DFT results

Q: What does r²SCAN give for Zr3Al on amorphous ZrO2 (remark: a learned potential made the glass; this method failed a lab check: effective work function on HfO₂)?
A: The Φm,eff is 3.68 eV.

Task: estimate the r2SCAN+rVV10 result for the PbS (100)/Pb2OClF (001) interface, lattice match 2.
Answer: work of separation 0.429 J/m2, minimum interfacial distance 2.36 Å and interface dipole (ID) -0.308 eV

Q: What does r2SCAN+rVV10 give for the Zn (0001)/Y2BiO2 (103) interface?
A: The work of separation is 0.952 J/m2, the minimum interfacial distance is 2.13 Å and the work function difference (Zn minus Y2BiO2) is 0.410 eV.

Task: estimate the r2SCAN+rVV10 result for the V3S (110)/LaMg3 (111) interface.
Answer: work of separation 2.20 J/m2, minimum interfacial distance 2.49 Å and work function difference (V3S minus LaMg3) 0.569 eV

Q: What does r2SCAN with HSE06 band edges give for Hf5Ge3 on a Ge (111) substrate?
A: The φBn is 0.489 eV and the φBp is 0.163 eV.

Task: estimate the r2SCAN+rVV10 result for the hexagonal C (0001)/CrN (100) interface.
Answer: minimum interfacial distance 3.26 Å and interface dipole (ID) 0.458 eV

Task: estimate the r2SCAN+rVV10 result for R3c BaB2O4(11-20) on Fm-3m PbS(111).
Answer: work of separation 0.809 J/m2, minimum interfacial distance 2.46 Å and interface dipole (ID) -0.800 eV

Q: What does r2SCAN+rVV10 give for P63/mmc Ti(0001) on P-3m1 La2O3(0001) (remark: this method failed a lab check: work of separation)?
A: The work of separation is 2.12 J/m2.